Simulation summary

- ordered Sc0.4In0.4Al0.2N in No. 166: DFT (r2SCAN) lowest zone-centre optic mode frequency (negative when imaginary) 96.36 cm⁻¹